Computed values

## triclinic C10H6Cl2N2S2 (space group P-1, #2), at 4 GPa
rVV10 results
harmonic average of the effective mass of holes over crystal directions: 3.434 m_0

## CuAg (space group P21/m)
r2SCAN results
ΔHf: 0.13 eV atom⁻¹